crystal; symmetry; system; functional; remark; result
Zn3CdSe4; Amm2; -; r2SCAN meta-GGA; doubtful: the k-mesh, or the interpolation on it, may be too coarse; "reflectance at 589 nm 21.52 %; index of refraction n for 589 nm light 2.708; imaginary part of the refractive index at 589 nm 0.231"
wurtzite ZnO; -; scandium substituting for zinc (ScZn), substituted fraction x = 1/18; r2SCAN meta-GGA; -; "reflectance at 589 nm 5.726 %; index of refraction n for 589 nm light 1.628; imaginary part of the refractive index at 589 nm 0.029; index of refraction n for 193 nm light 2.118; imaginary part of the refractive index at 193 nm 0.634"
Hf2ScB6; P-31m; tungsten substituting for hafnium (WHf), substituted fraction x = 1/12; OFR2; doubtful; "reflectance at 589 nm 48.18 %; imaginary part of the refractive index at 589 nm 2.485"
ordered MgHf0.25Zr0.75RhGa; P-43m; -; MS0; doubtful: the k-mesh, or the interpolation on it, may be too coarse; "reflectance at 589 nm 44.75 %; index of refraction n for 589 nm light 3.209; imaginary part of the refractive index at 589 nm 2.349"
SrAu4In; F-43m; -; BEEF-vdW; -; "reflectance at 589 nm 63.77 %; index of refraction n for 589 nm light 1.832; imaginary part of the refractive index at 589 nm 3.494; index of refraction n for 193 nm light 1.382; imaginary part of the refractive index at 193 nm 1.543"
HgTe; F-43m; Sb substituting for Hg, 25% Sb; r2SCAN-L; -; "reflectance at 589 nm 34.50 %; index of refraction n for 589 nm light 2.629; imaginary part of the refractive index at 193 nm 1.752"
HfCdO3; R-3; -; HSE06+BSE; -; "reflectance at 589 nm 13.90 %; index of refraction n for 589 nm light 2.189"
ordered GeSe0.25Te0.25S0.5; Pm; -; r2SCAN meta-GGA; doubtful; "reflectance at 589 nm 62.90 %; index of refraction n for 589 nm light 4.109; imaginary part of the refractive index at 589 nm 4.266"
Al3CuMg3Ge2; P-62m; -; DFT (PBEsol); -; "reflectance at 589 nm 69.37 %; index of refraction n for 589 nm light 3.445; imaginary part of the refractive index at 589 nm 5.023; index of refraction n for 193 nm light 0.439; imaginary part of the refractive index at 193 nm 2.205"
In2Rh3Hf; Cmmm; -; r2SCAN meta-GGA; -; "reflectance at 589 nm 44.88 %; index of refraction n for 589 nm light 3.356; imaginary part of the refractive index at 589 nm 2.319; index of refraction n for 193 nm light 1.883; imaginary part of the refractive index at 193 nm 2.082"
In4Au3PdZr4Mg4; P-43m; -; DFT (PBEsol); -; "reflectance at 589 nm 46.24 %; index of refraction n for 589 nm light 3.309; imaginary part of the refractive index at 589 nm 2.460; index of refraction n for 193 nm light 1.077; imaginary part of the refractive index at 193 nm 2.501"
Sb4As2S3Se6; P-1; -; rev-vdW-DF2; -; "reflectance at 589 nm 58.79 %; index of refraction n for 589 nm light 5.447; imaginary part of the refractive index at 589 nm 3.363; index of refraction n for 193 nm light 0.958; imaginary part of the refractive index at 193 nm 1.466"
HfWSiGe3; C2; -; DFT-LDA; -; "reflectance at 589 nm 53.70 %; index of refraction n for 589 nm light 4.364; imaginary part of the refractive index at 589 nm 2.989; index of refraction n for 193 nm light 1.600; imaginary part of the refractive index at 193 nm 3.395"
AuV2S4; Imm2; -; DFT (PBEsol); -; "reflectance at 589 nm 41.93 %; index of refraction n for 589 nm light 3.835; index of refraction n for 193 nm light 1.451; imaginary part of the refractive index at 193 nm 2.054"
In3AlN3As; Pm; -; rev-vdW-DF2; -; "reflectance at 589 nm 27.10 %; index of refraction n for 589 nm light 3.118; imaginary part of the refractive index at 589 nm 0.386; index of refraction n for 193 nm light 1.841; imaginary part of the refractive index at 193 nm 1.752"
ordered Ta0.25Nb0.75Se0.25S2.75; Pm; -; r2SCAN+D3(BJ); -; "reflectance at 589 nm 41.78 %; index of refraction n for 589 nm light 4.337; imaginary part of the refractive index at 589 nm 1.147; index of refraction n for 193 nm light 1.743; imaginary part of the refractive index at 193 nm 2.290"
SnCu5; R32; -; r2SCAN meta-GGA; -; "reflectance at 589 nm 68.21 %; index of refraction n for 589 nm light 1.486; imaginary part of the refractive index at 193 nm 1.903"
ordered Cd0.25Hg0.75S; Pm-3m; -; r2SCAN meta-GGA; -; "reflectance at 589 nm 32.84 %; index of refraction n for 589 nm light 3.633; index of refraction n for 193 nm light 1.228; imaginary part of the refractive index at 193 nm 1.524"
IrAsSe; P213; -; HSE06+BSE; -; "reflectance at 589 nm 40.26 %; index of refraction n for 589 nm light 4.472"
SnNbBa2O6; Fm-3m; -; TASK; -; "reflectance at 589 nm 5.632 %; index of refraction n for 589 nm light 1.621; imaginary part of the refractive index at 589 nm 0.031; index of refraction n for 193 nm light 1.636; imaginary part of the refractive index at 193 nm 1.453"
2H-Ge; -; substitutional beryllium atom (BeGe), 25% Be-doped; rev-vdW-DF2; -; "reflectance at 589 nm 24.72 %; index of refraction n for 589 nm light 2.260; imaginary part of the refractive index at 589 nm 1.175; index of refraction n for 193 nm light 1.022; imaginary part of the refractive index at 193 nm 2.373"
MoVO5; P4/n; -; DFT (PBEsol); -; "reflectance at 589 nm 12.56 %; index of refraction n for 589 nm light 1.900; imaginary part of the refractive index at 589 nm 0.530; index of refraction n for 193 nm light 1.665; imaginary part of the refractive index at 193 nm 1.128"
BaSr3SnS5; Cm; -; DFT (PBEsol); doubtful; "reflectance at 589 nm 16.61 %; index of refraction n for 589 nm light 2.376; imaginary part of the refractive index at 589 nm 0.005"
Al8Pt7Ru; Pm-3m; -; v2-sregTM; doubtful; "reflectance at 589 nm 44.12 %; index of refraction n for 589 nm light 2.054; imaginary part of the refractive index at 589 nm 2.318"